DFT results

BaTiO₃ (BTO) in Amm2, #38, cesium atom occupying a barium lattice site, 1/8 substitution
functional: HSE06
computed gap between filled and empty levels: 0.000 eV

Sn₃Si₅ in Pm, #6
functional: HISS
computed widest gap near the Fermi level: 1.007 eV
computed gap between filled and empty levels: 1.007 eV

Mg₂Zn₂SiGeO₈ in Cm, #8
functional: LAK
mean electron mass: 0.36 electron masses

CoAu2Ga2 in P3m1
functional: HISS
computed band gap: 0.00 eV

Ta₅W₄Cu in P4/mmm, #123, (110) surface, 6.8 Å thick layer
functional: PBEsol
surface energy: 3.04 J/m²

CaZnSi₂N₄ in I4̄, #82
functional: r2SCAN
computed widest gap near the Fermi level: 3.200 eV
computed gap between filled and empty levels: 3.200 eV

AlNbC₂ in R3̄m, #166, (112̄0) surface, 7.8 Å thick layer
functional: r2SCAN
remark: doubtful
density of states within about 0.2 eV of the Fermi level: 0.305 states/eV per atom

Ba₂BiNbO₆ in C2/m, #12
functional: LDA
remark: doubtful
hole mass (harmonic mean over directions): 0.394 m_e

CaPd₂GeSi in I4mm, #107, gallium atom occupying a silicon lattice site, 1/5 substitution
functional: r2SCAN
lattice constant a: 4.244 Å
lattice constant c: 10.09 Å
mean distance from the doped site to its 5 nearest neighbours: 2.519 Å
change in volume per atom: 0.887 %

Ga5AlP4As2 in Cm
functional: LDA
computed band gap: 1.18 eV

BaY2NiO5 in Immm, (100) surface, 3.7 Å film
functional: HISS
remark: not the ground state
ionization potential: 5.52 eV

NiAu2Sb6 in P-31m, (11-20) surface, 6.8 Å film
functional: PBEsol+DMFT
largest lasting moment of a d shell in the paramagnet: 0.043 μB
largest instantaneous moment of a d shell: 0.963 μB

Co₂Pt₂Cu₃ in C2/m, #12, (001) surface, 11.9 Å thick layer
functional: HISS
remark: doubtful: it includes the strain energy of another functional's geometry
surface energy: 1.58 J/m²

In₄TeSe₂S in Pm, #6, neutral oxygen at an interstitial site, 32-atom cell, μi = μi(pure element)
functional: r²SCAN+D3(BJ)
defect formation energy: -1.75 eV

YScCu2O4 in P-3m1, Ag substituting for Cu, 1 in 8
functional: HSE06
remark: doubtful: it includes the strain energy of another functional's geometry
substitution energy: 0.78 eV

ZrTi₆Ge₄ in R3̄m, #166
functional: HSE12s
density of states within about 0.4 eV of the Fermi level: 0.696 states/eV per atom

Ti₆RhCu in I4/mmm, #139, (100) surface, 4.3 Å thick layer
functional: HSE06
remark: doubtful: it includes the strain energy of another functional's geometry
surface energy: 1.89 J/m²

Li (lithium metal), thin (0001)-oriented layer, ≈15-Å-thick layer
functional: r²SCAN+SOC
work function: 3.32 eV

Sn2Se3 in Pnma, (010) surface, 4.0 Å film
functional: PBEsol
electron affinity: 3.96 eV

ZrAuCu₄ in F4̄3m, #216, neutral antisite copper on the zirconium sublattice, supercell of 24 atoms
functional: r2SCAN
density of states within about 0.4 eV of the Fermi level: 0.441 states/eV per atom

kesterite Cu₂ZnGeTe₄, gallium atom occupying a germanium lattice site, 1/5 substitution
functional: PET-OMAD-S (machine-learned potential)
substitution energy: -0.74 eV

AcCN₂F in P2₁/m, #11, (010) surface, 10.3 Å thick layer
functional: PBEsol
electron affinity: 1.15 eV

Sc₂C (discandium carbide) in R3̄m, #166, neutral native scandium interstitial, supercell of 36 atoms, under scandium-rich conditions
functional: PBEsol
defect formation energy: 3.26 eV

La6Sn2NO in Fm-3m
functional: LDA
density of states within about 0.4 eV of the Fermi level: 0.810 states/eV per atom